## substrate-free (010) film of beta-Ga2O3 (C2/m) made up of 10 cationic layers, indexed on a 12.2 × 3.0 × 5.8 Å cell, bare
r2SCAN+rVV10 results
remark: not checked against measurements
surface stress f_xx (x along the 5.81 Å cell edge, tensile > 0): -0.29 N/m
surface stress f_⊥ (perpendicular to the 5.81 Å cell edge, positive for tension): 2.48 N/m
absolute off-diagonal component of the surface stress tensor, with one axis along the 5.81 Å cell edge: 0.51 N/m